Simulation summary

MACE-MPA-0 (machine-learned potential) gives cubic V2MoCr (#225) a lowest optical phonon at the zone centre (negative if imaginary) of 244.6 cm⁻¹. PET-OMat-S (machine-learned potential) gives monoclinic Ge3S2BrCl (#8) a lowest optical phonon at the zone centre (negative if imaginary) of 53.41 cm⁻¹. r2SCAN meta-GGA gives Ca3La2 (R-3m) (at 6 GPa) a lowest optical phonon at the zone centre (negative if imaginary) of 14.45 cm⁻¹. DFT (PBEsol) predicts that tetragonal SnSi7 (#115) has a lowest optical phonon at the zone centre (negative if imaginary) of 70.52 cm⁻¹, a mean lattice thermal conductivity at 300 K of 35.85 W/(m K), a lattice thermal conductivity across the c axis at 300 K of 42.67 W/(m K), a lattice thermal conductivity along the c axis at 300 K of 22.22 W/(m K) and a mean lattice thermal conductivity at 300 K with a single isotope of each element of 38.53 W/(m K). DFT (PBEsol) predicts that tetragonal ScTi2Si2 (#127) has a lowest optical phonon at the zone centre (negative if imaginary) of 163.3 cm⁻¹, a resistivity from phonons at 300 K (in the basal plane) of 73.66 μΩ cm, a resistivity from phonons at 300 K (along c) of 34.77 μΩ cm, an electron-phonon coupling constant λ of 0.455 and an electrons' mean free path at 300 K of 2.457 nm. DFT (PBEsol) predicts that Os3As2 (P-3m1) has a lowest optical phonon at the zone centre (negative if imaginary) of 91.52 cm⁻¹. HSE06 hybrid DFT gives trigonal Sc3Te2Se (#164) a lowest optical phonon at the zone centre (negative if imaginary) of 94.72 cm⁻¹. DFT (PBEsol) gives TiO2 (Ibam) a lowest optical phonon at the zone centre (negative if imaginary) of 20.02 cm⁻¹, a mean electronic relative permittivity of 3.537 and a long-wavelength refractive index (mean over directions) of 1.881. Experiment gives TiO2 (phase not stated) a refractive index of 2.7 (at 632 nm, 298 K). Experiment gives TiO2 (rutile, P42/mnm) an electronic permittivity of 7.33 (low temperature).